Computed values

Within r2SCAN+rVV10, C6H8CaO7 [C2/m] is found to have a hole mass 2° off the c-axis of 2.7 m_0.